Calculated properties

formula	system	functional	remark	result
SiO2 on Si0.75Ge0.25(001) strained to Si	O vacancy (charge 0; 4.5 Å into the amorphous SiO2 from the interface; nearest its centre are Si at 1.3 Å, Si at 1.3 Å and O at 2.2 Å) in a stack	PBEsol on HSE06 geometries	atoms' shifts narrowly missed their lab check; one small model of the interface; the alloy is an ordered stand-in	initial-state contribution to the defect-induced O 1s binding-energy shift of an atom 2.6 Å from the defect's center 0.03 eV; initial-state contribution to the defect-induced Si 2p binding-energy shift of an atom 3.6 Å from the defect's center 0.08 eV; initial-state contribution to the defect-induced Si 2p binding-energy shift of an atom 3.7 Å from the defect's center 0.09 eV; initial-state contribution to the defect-induced O 1s binding-energy shift of an atom 3.8 Å from the defect's center -0.05 eV; initial-state Si 2p BE shift due to the defect for the atom with the lower of 2 distinct values 4.0 Å from its center -0.03 eV; defect-induced ΔE_B(Si 2p) (initial state, one atom 4.0 Å from the defect center, higher of 2 distinct values there) 0.10 eV
layer of (001)-oriented m-HfO2 with an amorphous SiO2 underlayer	O vacancy (charge +2; 0.5 Å into the monoclinic HfO2 from the interface; nearest its centre are O at 2.1 Å, Hf at 2.3 Å and Hf at 2.5 Å) in a stack	PBEsol on HSE06 geometries	atoms' shifts narrowly missed their lab check; one small model of the interface; atoms move off their sites	initial-state contribution to the defect-induced O 1s binding-energy shift of an atom 2.1 Å from the defect's center 0.94 eV; initial-state contribution to the defect-induced Hf 4f binding-energy shift of an atom 2.3 Å from the defect's center 0.72 eV; initial-state contribution to the defect-induced Hf 4f binding-energy shift of an atom 2.5 Å from the defect's center 0.26 eV; defect-induced O 1s core-level binding energy shift (initial-state approximation, single atom at 2.7 Å from the defect centre, 3rd highest in value of 3 groups there) 0.50 eV; initial-state O 1s core-electron binding energy shift (ΔCEBE) induced by the defect on one atom lying 2.7 Å from its centre, the 2nd of 3 classes at that radius from highest to lowest value 0.62 eV; defect-induced ΔE_B(O 1s) (initial state, one atom 2.7 Å from the defect center, highest of 3 distinct values there) 0.73 eV
Al2O3/GaN(0001) stack	O vacancy (charge +2; 0.8 Å into the amorphous Al2O3 from the interface at the Ga face (0001) of GaN; nearest its centre are O at 1.5 Å, Al at 1.8 Å and O at 1.9 Å) in a stack	PBEsol on HSE06 geometries	atoms' shifts narrowly missed their lab check; one small model of the interface; the glass has partly ordered; includes a wider rearrangement of the stack	initial-state contribution to the defect-induced O 1s binding-energy shift of an atom 2.9 Å from the defect's center 0.40 eV; initial-state O 1s BE shift due to the defect for the atom with the lower of 2 distinct values 3.0 Å from its center 0.75 eV; defect-induced ΔE_B(O 1s) (initial state, one atom 3.0 Å from the defect center, higher of 2 distinct values there) 1.11 eV; initial-state contribution to the defect-induced N 1s binding-energy shift of an atom 3.0 Å from the defect's center 1.05 eV; initial-state contribution to the defect-induced Ga 2p binding-energy shift of an atom 3.1 Å from the defect's center 1.32 eV; initial-state contribution to the defect-induced O 1s binding-energy shift of an atom 3.2 Å from the defect's center 0.99 eV
SiO2/4H-SiC stack with (0001) and (000-1) interfaces	interstitial C (charge +2; 1.9 Å into the amorphous SiO2 from the interface at the C face (000-1) of 4H-SiC; nearest its centre are C at 0.0 Å, O at 1.3 Å and O at 1.3 Å) in a stack	PBEsol on HSE06 geometries	atoms' shifts narrowly missed their lab check; one small model of the interface	initial-state O 1s BE shift due to the defect for the atom with the lower of 2 distinct values 1.3 Å from its center 3.71 eV; defect-induced ΔE_B(O 1s) (initial state, one atom 1.3 Å from the defect center, higher of 2 distinct values there) 3.89 eV; initial-state contribution to the defect-induced Si 2p binding-energy shift of an atom 1.9 Å from the defect's center 1.06 eV; initial-state contribution to the defect-induced Si 2p binding-energy shift of an atom 2.5 Å from the defect's center 2.54 eV; initial-state contribution to the defect-induced O 1s binding-energy shift of an atom 2.7 Å from the defect's center 1.26 eV; initial-state contribution to the defect-induced Si 2p binding-energy shift of an atom 2.8 Å from the defect's center 1.81 eV